DFT results

When Sb5(PO4)6 (space group P1) is calculated with r2SCAN, the total spin magnetization with SOC is 1.00 μB per formula unit.
We ran r2SCAN on La3Co2Ni7 (space group R-3m) and found that its average volume per atom is 15.1 Å³/atom.
We ran r2SCAN shifted to the HSE06 gap on Sc3TaO7 (space group Cmcm) and found that its a-axis refractive index at 589 nm is 2.19, its refractive index at 589 nm for light polarized along b is 2.18 and its index of refraction for c-polarized light (589 nm) is 2.11.
We ran r2SCAN on BaGe(BO3)2 (space group R-3) and found that its average volume per atom is 11.7 Å³/atom.
When Sr2AuSn3 (space group Cm) is calculated with r2SCAN, the ρλ along the worst axis is 39.6 ×10⁻¹⁶ Ω m².
We ran r2SCAN+rVV10 on (O2)PdF5 (space group P1) and found that its μ_0M_s is 0.11 T and its spin polarization at EF is 46 %.
When KLa(SO4)2·H2O (space group P3221) is calculated with r2SCAN + spin-orbit coupling, the valence-band spin splitting Δv is 2 meV and the spin splitting of the conduction band is 8 meV.
We ran r2SCAN+U on Pa3PuO8 (space group Pm-3m) and found that its Vzz(O) is -0.68 ×10²¹ V/m², its η of the EFG at O is 0.15, its magnitude of the O quadrupole coupling constant is 0.422 MHz and its highest zero-field quadrupole resonance frequency of the O nuclei is 0.126 MHz.
When C15H11NO2S (space group P-1) is calculated with r2SCAN+rVV10, the hole mass 2° off the a-axis is 4.5 mₑ and the mh* at 6° from [01−1] is 43 mₑ.
When Tl2SnIBrCl2 (space group I4mm) is calculated with r2SCAN+rVV10 shifted to the HSE06 gap, the RI (long-wavelength limit) is 2.36, the electronic part of the relative permittivity (εel) is 5.59, the index of refraction n for 589 nm light is 2.57, the static electronic birefringence is 0.132, the birefringence at a wavelength of 589 nm is 0.269 and the direct absorption onset at α = 1 μm⁻¹ is 1.84 eV.
We ran r2SCAN shifted to the HSE06 gap on KNiAu3(CN)6 (space group P312) and found that its n(E ⊥ c) at 589 nm is 2.06 and its index of refraction for c-polarized light (589 nm) is 2.09.
When Yb2CuOsO6 (space group C2/m) is calculated with r2SCAN+U, the calculated energy band gap is 0.00 eV.
When Nb3AsP6O24 (space group R3) is calculated with r2SCAN, the in-plane (ab) electron effective mass is 7.2 mₑ and the electron effective mass along c is 10 mₑ.
When AgGa2Al5 (space group I4/mmm) is calculated with r2SCAN, the real permittivity ε′ at 633 nm is -48 and the Im(ε) at 633 nm is 28.
We ran HSE06 on Rb2NbF6 (space group P-3m1) and found that its calculated minimum direct energy gap is 2.44 eV.
We ran r2SCAN on LiTl(CO3)2 (space group R-3) and found that its average volume per atom is 10.3 Å³/atom.